* (110) Ti₂CN surface (space group #123), 10.7 Å thick: GGA-PBE surface energy 1.4 J/m²
* InGaTe₂ (space group #186), 2D slab, 3 layers thick: HSE03 calculated smallest direct gap 1.211 eV
* W₂S₃Se (space group #160), point defect Vac_W⁰ (next to 3 S and 3 Se), 24-atom supercell, referenced to the pure elements: optB88-vdW (remark: doubtful: it includes the strain energy of another functional's geometry) formation energy 4.7 eV
* CsRb3 (space group Fm-3m), K substituting for Cs, 1 in 8: GGA-PBEsol density of states within about 0.4 eV of the Fermi level 0.941 states/eV per atom
* (010) SnSi₅ surface (space group #44), H-terminated 11.9 Å slab: LDA (remark: doubtful: it includes the strain energy of another functional's geometry) surface energy relative to the bulk and H2 molecules 0.062 J/m²
* (11-20) RuWN₂ surface (space group #156), 5.6 Å thick: GGA-PBE (remark: doubtful: it includes the strain energy of another functional's geometry) surface energy 1.3 J/m²
* (11-20) WSiC₂ surface (space group #160), 7.8 Å thick: GGA-PBE density of states within about 0.2 eV of the Fermi level 0.415 states/eV per atom
* (11-20) Cr₂SbTe surface (space group #187), 8.0 Å thick: HSEsol calculated band gap 0.0 eV
* Si3CGe2 (space group P3m1), neutral C-on-Ge antisite (site 2 of 2), 24-atom cell: GGA-PBEsol density of states within about 0.4 eV of the Fermi level 0.138 states/eV per atom
* hexagonal close-packed ruthenium: GGA-PBE density of states within about 0.4 eV of the Fermi level 0.817 states/eV per atom
* Mg₂CdZnTe₄ (space group #156), point defect Al_Cd, 1 in every 4 substituted: GGA-PBEsol substitution energy 1.0 eV
* HfNbAlC (space group #164), point defect N_C (next to 6 Nb), 1 in every 8 substituted: r²SCAN density of states within about 0.4 eV of the Fermi level 0.338 states/eV per atom
* bismuth oxytelluride (Bi₂O₂Te) (space group #139), (101) facet, 3.8 Å thick: r²SCAN electron affinity 3.6 eV
* KNa₂AuO (space group #123): MACE-MPA-0 (machine-learned potential) (remark: doubtful: the cell and its end members may not have kept one structure) energy of mixing from K3AuO and Na3AuO in the Pm-3m structure 11.04 meV/atom
* galena (PbS) (space group Fm-3m), (001) surface, 9.0 Å film: GGA-PBEsol surface energy 0.3 J/m²
* MgZn5O6 (space group Cm): MACE-MPA-0+D3(BJ) (machine-learned potential) bulk modulus 139 GPa
* In2GaAl3P6 (space group Cm), neutral P vacancy (site 4 of 4), 36-atom cell: GGA-PBE calculated widest gap near the Fermi level 0.916 eV, calculated gap between filled and empty levels 0.000 eV
* GeSi₃O₈ (space group #65), point defect Oᵢ⁰, simulation box of 24 atoms: PBE0@PBE calculated widest gap near the Fermi level 6.284 eV, calculated gap between filled and empty levels 6.284 eV
* In₃GaTe₂SeS (space group #8): MACE-MPA-0+D3(BJ) (machine-learned potential) bulk modulus 26 GPa
* WMoS₂Te₂ (space group #187), point defect Cr_W, 1 in every 4 substituted: rev-vdW-DF2 lattice constant a 3.327 Å, lattice constant c 13.22 Å, mean distance from the doped site to its 6 nearest neighbours 2.387 Å, change in volume per atom -1.100 %
* aluminum diboride (AlB₂) (space group #191), (11-20) facet, 4.5 Å thick: GGA-PBEsol surface energy 2.5 J/m²
* MoSSe (space group #44), 2D slab, 1L nanosheet: PBE+D3(BJ) electron affinity 3.9 eV
* Al₂Ga₄P₂As₃Sb (space group #8): r²SCAN electron effective mass 0.16 electron masses
* (001) FeSi-type rhenium monosilicide surface, 9.5 Å thick: PET-OMAD-S (machine-learned potential) surface energy 2.6 J/m²